r²SCAN molecular dynamics predicts that the recoil ejection of HfBr2 from the surface of Br-substituted a-HfO$_{2}$ that started with 6.7 OH per nm², with 6.7 Br per nm² replacing OH (outward normal recoil of the entire HfBr$_{2}$ group, E = 11.31 eV (2 Hf-O + 1 Hf-Br bonds to the substrate, Hf depth 2.07 Å from the topmost atom), 1.19 nm² lateral cell, 0 K, 1 trajectory, ejected fragment = kicked atoms + ligands carried along − any that split off) (remark: may be off, as the trajectory didn't conserve energy well; a learned potential made the glass) has a peak restoring force F$_{max}$ on the ejecting fragment of 5.24 eV/Å and a fragment rise at F$_{max}$ of 1.76 angstrom.